Calculated properties

When Ti at the Σ5 (210)[001] symmetric tilt grain boundary in bcc W (1.11 solute atoms per nm²) is calculated with DFT (r2SCAN) (remark: this method missed its lab check), the min. E$_{seg}$, E(most stable segregation site) − E(most stable site in bulk W) is -0.09 eV.